Calculated properties

According to HSEsol, Ca2NiPd (Fm-3m, cubic) has a calculated Eg of 0.0 eV. At the rVV10 level, Ti2Pt3Ga (P4/mmm, tetragonal) shows a V/N of 16 Å³/atom.